First-principles data

Formula & Symmetry & System & Functional & Remark & ΔE_sub [eV] \\
\hline
Y3Ag3Ga8 & C2/m & Zr substituting for Y (17-fold site), 1 in 6 & GGA-PBEsol & - & 1.1 \\
Ni3ZnC & Pm-3m & Cu substituting for Zn, 1 in 8 & GGA-PBEsol & - & 0.9 \\
Mo1 S2 Se2 W1 & - & arsenic-for-sulfur substitution (As_S) (next to 2 Mo and 1 W) in a sheet, 1 of 12 replaced & DFT-LDA & doubtful: it includes the strain energy of another functional's geometry & 2.4 \\
Ag7 Au1 & Fm-3m & platinum-for-silver substitution (Pt_Ag) (next to 12 Ag), 1 of 28 replaced & PET-OMat-S (machine-learned potential) & - & -0.1 \\
Cd1 Se3 Te1 Zn3 & R3m & gallium-for-cadmium substitution (Ga_Cd), 1 of 4 replaced & DFT-LDA & doubtful: it includes the strain energy of another functional's geometry & 0.9 \\
Mo1 Nb3 V8 & P3m1 & titanium-for-niobium substitution (Ti_Nb) (next to 4 Nb and 12 V), 1 of 9 replaced & r2SCAN meta-GGA & - & 0.3 \\
Ta2CSeTe & P3m1 & Si substituting for C, 1 in 7 & PET-OMAD-S (machine-learned potential) & doubtful: it includes the strain energy of another functional's geometry & 1.7 \\
wurtzite-stannite Ag2HgSnSe4 & - & vanadium-for-tin substitution, 1 of 4 replaced & GGA-PBEsol & - & -0.1 \\
fluorite-type purple plague & - & scandium-for-gold substitution (Sc_Au), 1 of 16 replaced & HSE06 hybrid DFT & doubtful & 2.4 \\
Y3Pt2Au3 & P31m & Lu substituting for Y, 1 in 9 & SevenNet-0 (machine-learned potential) & - & -0.1 \\
Zr3AlC2 MAX phase & P63/mmc & tin-for-aluminum substitution (Sn_Al), 1 of 6 replaced & GAM & - & -1.1 \\
Rh1 Ta1 & P4/nmm & hafnium-for-tantalum substitution (Hf_Ta), 1 of 16 replaced & GGA-PBEsol & - & -0.2 \\
Ir4 La1 Se8 & R-3m & bromine-for-selenium substitution (Br_Se) (site 1 of 2), 1 of 16 replaced & vdW-DF2 & doubtful: it includes the strain energy of another functional's geometry & -1.0 \\
Zr2TiS2Se4 & P3m1 & Nb substituting for Zr (next to 6 Se), 1 in 8 & PET-MAD-S 1.6+D3(BJ) (machine-learned potential) & - & 1.8 \\
In3 Mg1 Pd4 & I4/mmm & aluminum-for-magnesium substitution (Al_Mg), 1 of 4 replaced & HSE06 hybrid DFT & doubtful & 0.0 \\
Ag3 In4 Sn1 & P3m1 & antimony-for-tin substitution (Sb_Sn), 1 of 4 replaced & PET-OMat-S (machine-learned potential) & doubtful: it relaxed to a cell whose proportions differ from the given one's by over 8% & 0.1 \\
K2 O3 Pb2 & I213 & chlorine-for-oxygen substitution (Cl_O), 1 of 12 replaced & r2SCAN meta-GGA & - & 1.3 \\
chalcopyrite CuGaTe2 & I-42d & As substituting for Ga, 1 in 8 & DFT-LDA & doubtful: it includes the strain energy of another functional's geometry & 1.7 \\
LaRu4Cu3O12 & Im-3 & P substituting for O, 1 in 24 & GGA-PBEsol & - & 2.9 \\
L12 Mn3Ge & Pm-3m & rhenium-for-manganese substitution (Re_Mn), 1 of 24 replaced & BEEF-vdW & doubtful: it includes the strain energy of another functional's geometry & 0.7 \\
As2 V3 & P4/m & bismuth-for-arsenic substitution (Bi_As) (8-fold site), 1 of 16 replaced & r²SCAN+rVV10 & doubtful: it includes the strain energy of another functional's geometry & 2.2 \\
4H-tin disulfide & P63mc & tellurium-for-sulfur substitution (Te_S) (site 2 of 2), 1 of 16 replaced & r²SCAN+D3(BJ)-ATM & - & 1.0 \\
P1 Pd1 Sc1 & P31m & gold-for-palladium substitution (Au_Pd), 1 of 9 replaced & r²SCAN+SOC & doubtful: it includes the strain energy of another functional's geometry & 1.2 \\
Cd2 Ge2 Sr1 & I4/mmm & aluminum-for-germanium substitution (Al_Ge), 1 of 10 replaced & r2SCAN meta-GGA & - & -0.1 \\
Ge12 Si3 Sn1 & Pm & aluminum-for-germanium substitution (Al_Ge) (site 9 of 12), 1 of 24 replaced & DFT-LDA & - & 0.4 \\
Se2 Te1 & C2 & antimony-for-tellurium substitution (Sb_Te), 1 of 8 replaced & DFT-LDA & doubtful: it includes the strain energy of another functional's geometry & -0.4 \\
La2Rh3PtP4 & C222 & Au substituting for Rh (4-fold site), 1 in 9 & GGA-PBEsol & - & 0.8 \\
NiSi2 & Fm-3m & Be substituting for Ni, 1 in 8 & HSE06 hybrid DFT & - & 2.3 \\
L12 FePd3 & Pm-3m & Ru substituting for Pd, 1 in 24 & GGA-PBEsol & - & 1.0 \\
Pd2AuBi & Fm-3m & Si substituting for Bi, 1 in 8 & HSE06 hybrid DFT & doubtful & -0.2 \\
As2 Cu2 U1 & P-3m1 & gold-for-copper substitution (Au_Cu), 1 of 12 replaced & MS-B86bl & doubtful: it includes the strain energy of another functional's geometry & 0.2 \\
As3 B6 P1 Sb2 & P3m1 & bismuth-for-arsenic substitution (Bi_As) (site 1 of 3), 1 of 12 replaced & DFT-LDA & doubtful: it includes the strain energy of another functional's geometry & 2.1 \\